Simulation summary

Ba3NF3 (space group No. 11), C substitutional on N (C_N) by DD-RSH-CAM -> ε(1+/0) − Ev 1.86 eV, Ec − ε(1+/0) 1.61 eV, ε(0/1-) − Ev 2.59 eV, Ec − ε(0/1-) 0.88 eV
niobium trisulfide-I, vacancy on the S sublattice (V_S), 2i Wyckoff site with reduced coordinates (0.38, 0.38, 0.19) by DD-RSH-CAM -> ε(2+/1+) − Ev 0.26 eV, Ec − ε(2+/1+) 0.84 eV, ε(1+/0) − Ev 0.28 eV, Ec − ε(1+/0) 0.83 eV